Calculated properties

According to r²SCAN, TiMoCu [P4/nmm] has a density of 7.927 g/cm³, a mean distance to the nearest neighbour of 2.625 Å, a lattice constant a of 3.139 Å, a lattice constant c of 8.817 Å and a mean distance from the Mo site to its 14 nearest neighbours of 2.886 Å.
At the HSE level, Pb₂GaNbO₆ [#87] shows a density of 8.980 g/cm³, a mean distance to the nearest neighbour of 2.121 Å, a lattice constant a of 5.594 Å, a lattice constant c of 7.955 Å and a mean distance from the Pb site to its 12 nearest neighbours of 2.804 Å.
According to HSE, Tl2BaSn2Te4 [C2/m] has a density of 6.426 g/cm³, a mean distance to the nearest neighbour of 3.079 Å, a lattice constant a of 18.64 Å, a lattice constant b of 4.479 Å, a lattice constant c of 8.996 Å and a β of the conventional cell of 117.1 °.
At the r²SCAN level, CsCl-type FeSi ((110) in-plane biaxial strain of -1%) shows a density of 6.957 g/cm³, a mean distance to the nearest neighbour of 2.338 Å, a shortest distance from Fe to its first shell of neighbours of 2.338 Å, a longest distance from Fe to its first shell of neighbours of 2.367 Å and a strain normal to the (110) plane of 0.863 %. Measurements on unstrained FeSi (P213) find a density of 6.1 g/cm³ (300 K).
At the GGA-PBEsol level, InGaSe2 [P-1] shows a density of 5.529 g/cm³, a mean distance to the nearest neighbour of 2.570 Å, a lattice constant a of 6.200 Å, a lattice constant b of 6.268 Å, a lattice constant c of 6.812 Å and a mean distance from Ga to its 4 nearest neighbours of 2.432 Å.
According to r²SCAN, CdN6 [C2] (at 10 GPa) has a density of 4.230 g/cm³, a mean distance to the nearest neighbour of 1.306 Å and a change in volume of -23.05 %. In the lab, CdN6 (Pbca) at ambient pressure shows a density of 3.24 g/cm³.
According to r²SCAN, InAl3As4 [Amm2] has a density of 4.257 g/cm³, a mean distance to the nearest neighbour of 2.475 Å, a lattice constant a of 4.088 Å, a lattice constant b of 8.179 Å, a lattice constant c of 11.56 Å and a mean distance from the As site to its 4 nearest neighbours of 2.505 Å.
According to r²SCAN, Ca₅MgGe₂O₂ [#44] has a density of 3.366 g/cm³, a mean distance to the nearest neighbour of 2.409 Å, a lattice constant a of 6.610 Å, a lattice constant b of 8.984 Å, a lattice constant c of 6.679 Å and a mean distance from Ca to its 2 nearest neighbours of 2.366 Å.
At the r²SCAN+D3(BJ) level, ordered In₀.₅Ga₀.₅S₀.₂₅Te₀.₇₅ [#6] shows a density of 5.259 g/cm³, a mean distance to the nearest neighbour of 2.577 Å, a lattice constant a of 7.063 Å, a lattice constant b of 4.057 Å, a lattice constant c of 8.932 Å and a β of the conventional cell of 104.7 °.
According to r²SCAN, RbKCd2As2 [P-3m1] has a density of 4.453 g/cm³, a mean distance to the nearest neighbour of 2.980 Å, a lattice constant a of 4.551 Å, a lattice constant c of 10.38 Å and a mean distance from the As site to its 3 nearest neighbours of 2.628 Å.
At the r²SCAN level, MoCo₂Au₂ [#164] shows a density of 13.51 g/cm³, a mean distance to the nearest neighbour of 2.680 Å, a lattice constant a of 2.760 Å, a lattice constant c of 11.32 Å and a mean distance from the Co site to its 12 nearest neighbours of 2.725 Å.
According to r²SCAN, SiO₂ [#61] has a density of 4.139 g/cm³, a mean distance to the nearest neighbour of 1.754 Å, a lattice constant a of 4.674 Å, a lattice constant b of 8.276 Å, a lattice constant c of 4.985 Å and a mean distance from the Si site to its 6 nearest neighbours of 1.775 Å. Experiment gives SiO2 (moganite, C2/c) a density of 2.52 g/cm³.